hexagonal Cs3In5Si4O14 (space group P-6m2) by r²SCANh => theoretical min. direct gap 3.20 eV, volumetric mass density 5.46 g/cm³, formation energy with respect to competing phases 172 meV per atom
triclinic AgNiPS4 (space group P1) by r²SCAN+rVV10 => ΔHf -0.32 eV/atom
orthorhombic ZnMn3Ti2O8 (space group Imm2) by r²SCAN+U => ΔHf -2.51 eV/atom
Zr3O3N2 (space group Cmcm) by r2SCAN => net spin moment 0.00 μB/atom
orthorhombic gallium(II) selenide (GaSe) (space group Pbca) by vdW-DF-cx => ΔHf -0.46 eV/atom [measured: GaSe (phase not stated): formation enthalpy = -35 kcal/mol, or -0.759 eV/atom (298 K, combustion calorimetry)]
rhombohedral MoAl4C3 (space group R-3m) by r2SCAN => ΔHf -0.16 eV/atom
ZrFe2Cu (space group R-3m) by r2SCAN => ΔHf -0.04 eV/atom
Ge2TcO6 (space group P-31m) by r2SCAN => K0 251 GPa
monoclinic PdTaBO6 (space group P2/m) by r2SCAN => volumetric mass density 7.11 g/cm³, formation energy with respect to competing phases 87 meV per atom, E_coh 5.94 eV/atom
ReCoCu2AuGe (space group C2/m) by r2SCAN => mean atomic volume 13.8 A^3/atom
monoclinic Ag5(HF2)2F8 (space group C2/m) by r²SCAN, with HSE06's ε∞ => highest zone-centre phonon wavenumber with the longitudinal-optical (LO) correction 2285 1/cm
orthorhombic lanthanum aluminum oxide (LaAlO3) (space group Cmcm) by r2SCAN => volumetric mass density 5.21 g/cm³, formation energy with respect to competing phases 222 meV per atom, E_coh 6.60 eV/atom [measured: LaAlO3 (pseudocubic perovskite, R-3c): density = 6.51 g/cm³ (single crystal, 298 K)]